With TM, we obtain for W2Mo2CrN5 (P3m1, #156) (P3m1 order with 4% unlike pairs) (remark: doubtful: it includes the strain energy of another functional's geometry) an energy relative to the P3m1 ordering with 9% unlike pairs of 8.905 meV atom⁻¹.
Calculations on TiW2CrN4 (P-6m2, #187) with PET-OMat-S (machine-learned potential) yield an energy relative to the P3m1 ordering with 9% unlike pairs of -55.42 meV atom⁻¹.